Calculated properties

We ran DFT (PBE) on In5GaAs6 (space group P3m1) and found that its cell volume per atom is 29 Å³/atom.
When FeNiC2O6 (space group R-3) is calculated with RPBE (remark: not the ground state; doubtful: it includes the strain energy of another functional's geometry), the formation energy per atom is -1.1 eV/atom.